Computed values

crystal	case	theory	remark	thermodynamic charge-state transition energy (+3/+2) from the valence band top of Al0.25Ga0.75N [eV]	thermodynamic charge-state transition energy (+2/+1) from the valence band top of Al0.25Ga0.75N [eV]
an N vacancy with added 2 H near the interface of Si3N4 on the polar faces of Al0.25Ga0.75N	1.4 Å into the Al0.25Ga0.75N from interface 1, the metal face, (0001), of Al0.25Ga0.75N against Si3N4	HSE06 hybrid DFT	one site in one model; a metastable level; the passivant doesn't stay bonded at the defect; its depth differs with its charge; this method missed its lab check	2.37	2.01